r2SCAN run on Zn₁₄Pd₃Ba₂ (space group R3̄m) finished: net spin moment = 0.0 Bohr magnetons per atom
r2SCAN run on TiMn4ZnGa2 (space group I41/amd) finished: net spin moment = 1.5 Bohr magnetons per atom
r2SCAN+rVV10 run on Bi₂AuCs₅ (space group I4/mcm) finished: net spin moment = 0.0 Bohr magnetons per atom
PBE run on CuBS₂ (space group P4̄m2) finished: net spin moment = 0.0 Bohr magnetons per atom
PBE run on Bi₂Sr₂O₂Se₃ (space group C2/m) finished: net spin moment = 0.0 Bohr magnetons per atom
PBE run on Co₇Ta₃B₂ (space group R3̄m) finished: net spin moment = 0.0 Bohr magnetons per atom
r2SCAN run on Cs2PtBrCl3 (space group Amm2) finished: net spin moment = 0.0 Bohr magnetons per atom
r2SCAN run on MnCoLi₃O₅ (space group C2/m) finished: net spin moment = 0.0 Bohr magnetons per atom
PBE run on monoclinic lithium zirconate (space group C2/c) finished: net spin moment = 0.0 Bohr magnetons per atom
HSE06 run on half-Heusler BiNiLu finished: net spin moment = 0.0 Bohr magnetons per atom
r2SCAN+rVV10 run on Tl₅Cs₂Br₇ (space group R3̄m) finished: net spin moment = 0.0 Bohr magnetons per atom
PBE run on Li3NbO4 (space group Pmn21) finished: net spin moment = 0.0 Bohr magnetons per atom
r2SCAN+U run on RuFeO₄ (space group P2₁/c) finished: net spin moment = 0.0 Bohr magnetons per atom
r2SCAN run on Al₃AuCa (space group I4mm) finished: net spin moment = 0.0 Bohr magnetons per atom
r2SCAN+rVV10 run on NbKrIBr₄ (space group P1̄) finished: net spin moment = 0.0 Bohr magnetons per atom
PBE run on TlKTe₂ (space group I4/mcm) finished: net spin moment = 0.0 Bohr magnetons per atom
r2SCAN run on Heusler PbPd₂Y finished: net spin moment = 0.0 Bohr magnetons per atom
r2SCAN run on LiMnO2 (space group I-42d) finished: net spin moment = 0.0 Bohr magnetons per atom
r2SCAN+rVV10 run on perovskite potassium copper fluoride (space group I4/mcm) finished: net spin moment = 0.0 Bohr magnetons per atom
r2SCAN run on Sn₃PbRh₂La₂ (space group Amm2) finished: net spin moment = 0.0 Bohr magnetons per atom
r2SCAN+rVV10 run on Bi2Cd3I12 (space group P622) finished: net spin moment = 0.0 Bohr magnetons per atom
r2SCAN run on Li2CuN (space group P63/mmc) finished: net spin moment = 0.0 Bohr magnetons per atom
PBE run on IrMn (space group P6₃/mmc) finished: net spin moment = 0.0 Bohr magnetons per atom
r2SCAN0 run on CsRbMg2F6 (space group Fm-3m) finished: net spin moment = 0.0 Bohr magnetons per atom
r2SCAN run on Mn4TlP3 (space group P4/mmm) finished: net spin moment = 0.0 Bohr magnetons per atom
PBEsol run on BaCuAs (space group P63/mmc) finished: net spin moment = 0.0 Bohr magnetons per atom
r2SCAN run on AlScCa₂O₅ (space group Ima2) finished: net spin moment = 0.0 Bohr magnetons per atom
r2SCAN+U run on Fe₂LiF₆ (space group Cmmm) finished: net spin moment = 0.4 Bohr magnetons per atom
r2SCAN run on IrCr₂N (space group P6₃/mmc) finished: net spin moment = 0.0 Bohr magnetons per atom
HSE06 run on beryllium silicon nitride (space group Cm) finished: net spin moment = 0.0 Bohr magnetons per atom
HSE06 run on lithium metaphosphate (space group C222₁) finished: net spin moment = 0.0 Bohr magnetons per atom
r2SCAN+rVV10 run on Mo₂AuS₄Br (space group Pmm2) finished: net spin moment = 0.0 Bohr magnetons per atom